Calculated properties

compound	space group	method	result
NaBaTeF	#129	PBEsol	elastic constant C33 43.22 GPa; elastic constant C44 23.10 GPa; Poisson's ratio (Hill average) 0.280; longitudinal speed of sound in a polycrystal 3.528 km/s; transverse speed of sound in a polycrystal 1.949 km/s; elastic Debye temperature 216.4 K
Zr₃Rh₂NiGa₃	#189	PBEsol	elastic constant C33 202.5 GPa; elastic constant C44 89.57 GPa; Poisson's ratio (Hill average) 0.314; longitudinal speed of sound in a polycrystal 5.473 km/s; transverse speed of sound in a polycrystal 2.849 km/s; elastic Debye temperature 375.8 K
NbRu₂	#187	PBEsol	elastic constant C33 480.3 GPa; elastic constant C44 50.76 GPa; Drude plasma energy (mean over directions) 5.944 eV; Drude plasma energy (in the basal plane) 6.667 eV; Drude plasma energy (along c) 4.135 eV; resistivity times mean free path, ρλ (mean over directions) 7.286 10⁻¹⁶ Ω m²
Y₂InC	#166	PBEsol	elastic constant C33 130.5 GPa; elastic constant C44 27.38 GPa; Drude plasma energy (mean over directions) 3.228 eV; Drude plasma energy (in the basal plane) 3.593 eV; Drude plasma energy (along c) 2.333 eV; resistivity times mean free path, ρλ (mean over directions) 19.72 10⁻¹⁶ Ω m²